DFT results

- amorphous InGaZnO4 with 6.9 OH/nm², tricarbonyl(trimethylenemethane)ruthenium adsorbed on a full inhibitor layer of (dimethylamino)trimethylsilane (bound by SiMe3(NMe2) + H* → SiC3H9* + C2H7N; 3.4 per nm²), 1.16 nm² cell: rev-vdW-DF2//r2SCAN+rVV10 (remark: not checked against measurements; one patch of a glass that a learned potential made; the slab has a lower form) non-dissociative adsorption energy (negative if bound) -0.37 eV
- Si0.5Ge0.5(100)-(2×1) with the dangling bond of every dimer atom saturated by one H, N atom (in C5H9N2, which has no bond to the surface; bonded to 3 C; one of 2 alike) of reacted 1,3-dimethylimidazol-2-ylidene (turned into C5H9N2 (with H from the slab, with no bond to the surface)), coverage 0.82 per nm²: r2SCAN ΔSCF on r2SCAN+rVV10 geometries (remark: one random arrangement of the alloy; other products may be lower; a charge-transfer final state, so the main line may lie higher) N 1s BE (vs. E_vac of the adsorbate-free surface, one-point calibration to experiment) 404.91 eV